r2SCAN predicts that interstitial H next to interstitial H in HfSiO4 (I41/amd) (charge -2) has a ⟨q_Bader⟩ over 2 O atoms at 3.1 Å from the defect centre of -1.45 e, a ⟨q_Bader⟩ over 2 O atoms at 3.2 Å from the defect centre of -1.47 e and a QTAIM charge of a single Hf atom 3.3 Å away from the defect centre of 2.71 e.